Computed values

Q: What does r2SCAN meta-GGA give for Li4CrO5 (space group C2/c, No. 15)?
A: The density is 2.82 g/cm³, the E_compound − E_competing phases is 22 meV per atom and the cohesive energy per atom is 4.47 eV/atom.

Q: What does r2SCAN meta-GGA give for BaTa2Nb2O6 (space group P4/mmm, No. 123)?
A: The formation energy per atom is -2.7 eV/atom.

Task: estimate the r2SCAN meta-GGA result for TlBa2Ta3O10 (space group P4/mmm, No. 123).
Answer: density 8.02 g/cm³, E_compound − E_competing phases 30 meV per atom and cohesive energy per atom 6.67 eV/atom

Task: estimate the HSE06 hybrid DFT result for Li4SrP2 (space group R-3m, No. 166).
Answer: calculated band gap Eg 1.6 eV